crystal, symmetry, case, theory, remark, W_sep(with Co) − W_sep(pure) per Co atom for rigid cleavage [eV], maximum traction under rigid separation (estimated at the r2SCAN peak-traction opening) [GPa], relative change in cohesive strength vs. the pure crystal (estimated at the r2SCAN peak-stress separation) [%]
Ru, P63/mmc, "cleavage fracture on a (0001) plane decorated with Co_Ru substitutional defects, Co coverage 3.95 atoms nm⁻² or 1 per 4 primitive 1×1 cells, no net cell charge, cleavage through a 2.13 Å interlayer gap", RPBE on rescaled r2SCAN geometries, not checked against measurements; may be of another magnetic state, -0.32, 33.6, -3.7